DFT results

Mg14CoVO16 (Pmmm), at 600 K; r²SCAN+U; cubic forces at classical thermal displacements percent of harmonic 18; four phonon percent of heat carrying phonons scattering 9
Ba3Fe2PtO9 (P63mc), at 300 K; r²SCAN+U; cubic forces at classical thermal displacements percent of harmonic 17; four phonon percent of heat carrying phonons scattering 10; tunnelling percent of conductivity 17